First-principles data

* GaNi2As (space group Pmc2_1), -1% biaxial strain in the (001) plane: PBEsol longest distance from Ga to its first shell of neighbours 2.506 Å, strain normal to the (001) plane 1.153 %
* AlGa3In2N6 (space group Cm), -1.5% biaxial strain in the (001) plane: PBEsol longest distance from Ga to its first shell of neighbours 1.995 Å, strain normal to the (001) plane 1.194 %
* SrGa2Se4 (space group Cccm), -1.2% biaxial strain in the (010) plane: r2SCAN longest distance from Ga to its first shell of neighbours 2.448 Å, strain normal to the (010) plane 0.775 %
* GaAlN2 (space group Cm), -2% biaxial strain in the (010) plane: PBE longest distance from Ga to its first shell of neighbours 1.954 Å, strain normal to the (010) plane 1.323 %
* AlGaO3 (space group Cm), -1% uniaxial strain along [001]: PBEsol longest distance from Ga to its first shell of neighbours 2.045 Å, mean transverse strain 0.327 %
* SbGaSe2Te (space group Cm), +2.4% uniaxial strain along [001]: PBE+D3(BJ) longest distance from Ga to its first shell of neighbours 2.829 Å, mean transverse strain -0.900 %
* Al5GaSb3As3 (space group Pm), +1% uniaxial strain along [001]: PBEsol longest distance from Ga to its first shell of neighbours 2.627 Å, mean transverse strain -0.213 %
* GaIn2N3 (space group Pm), -2.4% uniaxial strain along [010]: PBEsol longest distance from Ga to its first shell of neighbours 1.992 Å, mean transverse strain 0.683 %